Calculated properties

Within PBEsol, the (110) face of Ga$_{3}$PdSc$_{4}$ [P4/mmm] (11.7-Å-thick slab) is found to have a calculated band-gap energy of 0.00 eV. A $\mathrm{Sn_{V}}$ center in vanadium ditelluride [P$\bar{3}$m1] (1/9 substitution) was studied in rVV10, where its a-axis length equals 3.860 Å, its cell length c equals 6.376 Å, its average nearest-neighbor distance at the 6-coordinate dopant site equals 2.970 Å and its relative change in mean atomic volume equals 3.308 %. A $\mathrm{Si_{Ga}}$ center in GaInCu$_{2}$Te$_{4}$ [I$\bar{4}$2m] (1/4 substitution) was studied in r2SCAN, where its calculated energy of the lowest unoccupied state relative to the highest occupied state equals 0.000 eV. A $\mathrm{P_{Se}}$ center in In$_{2}$SeS [P$\bar{6}$m2] (with 12.5% phosphorus) was studied in r²SCAN+rVV10 (remark: doubtful: the moment doesn't fit the electron count, so bands are partly filled on this k-mesh), where its calculated largest E$_{g}$ near the Fermi energy equals 0.427 eV and its calculated energy of the lowest unoccupied state relative to the highest occupied state equals 0.000 eV. Within HSE06, InAl$_{3}$Pt$_{4}$Ta$_{4}$ [P$\bar{4}$3m] is found to have a polycrystalline shear wave velocity of 2.661 km s⁻¹ and an elastic-constant Debye temperature T$_{D}$ of 333.6 K. A neutral $\mathrm{V_{B}}$ center in NiFe$_{7}$B$_{4}$ [Amm2] (36-atom cell, chemical potentials of the pure elements) was studied in r²SCAN+rVV10 (remark: doubtful: it includes the strain energy of another functional's geometry), where its E$_{form}$ equals 1.46 eV. The (10$\bar{1}$0) face of MoFe$_{2}$ [P6$_{3}$/mmc] (4.0-Å-thick slab) was studied in HSEsol, where its DOS within ~0.2 eV of E$_{F}$ equals 0.516 states/eV per atom, its spin polarization ratio near the Fermi energy equals -29.34 % and its maximum local spin moment equals 3.361 μB. The (100) face of HgSnS$_{2}$ [P$\bar{1}$] (11.2-Å-thick slab) was studied in HISS, where its DOS within ~0.2 eV of E$_{F}$ equals 0.226 states/eV per atom.